First-principles data

compound  symmetry  case  method  remark  result
diamond cubic Si  Fd-3m  interstitial C next to interstitial H, net spin 0 μB at charge +1 and 1 μB at charge 0  DFT (r2SCAN)  such energies were too low in their lab check  classical (Franck-Condon) emission energy for radiative electron capture at charge +1 0.38 eV; vertical electron photoionization energy of the defect in charge state 0 0.63 eV; vertical emission energy for radiative capture of a hole by the defect in charge state 0 0.15 eV; vertical absorption energy for exciting a valence band electron to the defect at charge +1 0.39 eV
monoclinic HfO2  P2_1/c, monoclinic  As(O), on the O site with 3 Hf neighbours at a mean 2.08 Å, net spin 1 μB at charge +2 and 0 μB at charge +1, in a metastable form at charge +1  DD-r2SCAN  it has rearranged away from the named sites; one charge is never the lowest (negative U); the host also self-traps holes; such values missed their lab check  vertical emission energy for radiative capture of a hole by the defect in charge state +1 2.25 eV; vertical absorption energy for exciting a valence band electron to the defect at charge +2 4.15 eV
zincblende InP  -  Ga(P), net spin 1 μB at charge -1 and 0 μB at charge -2  DD-r2SCAN  such values missed their lab check  classical (Franck-Condon) emission energy for radiative electron capture at charge -1 0.10 eV; vertical electron photoionization energy of the defect in charge state -2 0.60 eV; vertical emission energy for radiative capture of a hole by the defect in charge state -2 0.88 eV; vertical absorption energy for exciting a valence band electron to the defect at charge -1 1.37 eV
α-quartz SiO2  P3_221, trigonal  Re(Si), net spin 1 μB at charge 0 and 2 μB at charge -1, in a metastable form at charge -1  hybrid DFT (HSE06)  such energies were too low in their lab check  classical (Franck-Condon) emission energy for radiative electron capture at charge 0 0.52 eV; vertical electron photoionization energy of the defect in charge state -1 3.37 eV; vertical emission energy for radiative capture of a hole by the defect in charge state -1 4.45 eV; vertical absorption energy for exciting a valence band electron to the defect at charge 0 7.30 eV
beta-Si3N4  P6_3/m, hexagonal  N(Si), net spin 1 μB at charge 0 and 0 μB at charge -1, in a metastable form at charge 0  DD-r2SCAN  such values missed their lab check  classical (Franck-Condon) emission energy for radiative electron capture at charge 0 3.64 eV; vertical electron photoionization energy of the defect in charge state -1 5.54 eV; vertical emission energy for radiative capture of a hole by the defect in charge state -1 1.41 eV; vertical absorption energy for exciting a valence band electron to the defect at charge 0 3.31 eV
4H-SiC  -  Rh(Si), on the hexagonal site of Si, net spin 0 μB at charge +1 and 1 μB at charge 0  hybrid DFT (HSE06)  such energies were too low in their lab check  classical (Franck-Condon) emission energy for radiative electron capture at charge +1 1.24 eV; vertical electron photoionization energy of the defect in charge state 0 1.89 eV; vertical emission energy for radiative capture of a hole by the defect in charge state 0 1.25 eV; vertical absorption energy for exciting a valence band electron to the defect at charge +1 1.90 eV
monoclinic ZrO2  P21/c  Os on Zr's site, net spin 1 μB at charge -1 and 0 μB at charge -2  hybrid DFT (HSE06)  the host also self-traps holes; such energies were too low in their lab check  vertical emission energy for radiative capture of a hole by the defect in charge state -2 3.29 eV
wurtzite AlN  P6_3mc, hexagonal  B(Al), net spin 1 μB at charge +1 and 0 μB at charge 0  DD-r2SCAN  such values missed their lab check  classical (Franck-Condon) emission energy for radiative electron capture at charge +1 3.99 eV; vertical absorption energy for exciting a valence band electron to the defect at charge +1 2.66 eV